{"compound": "La2Ir3ZnGa4", "space_group": "#115", "method": "r2SCAN meta-GGA", "G [GPa]": 20.9, "Young's modulus (Y) [GPa]": 59.3, "Poisson's ratio": 0.42, "density ρ [g/cc]": 10.4, "K [GPa]": 125, "A^U": 1.8}
{"compound": "La2CoGaSn", "space_group": "#123", "method": "r2SCAN meta-GGA", "total magnetic moment per atom [Bohr magnetons per atom]": 0.00}
{"compound": "AgInF4", "space_group": "Cmmm", "method": "r2SCAN meta-GGA", "V/N [Å3/atom]": 16.1}
{"compound": "C8H10O4", "space_group": "#14", "method": "r2SCAN+rVV10", "average electron effective mass [m_0]": 2.70}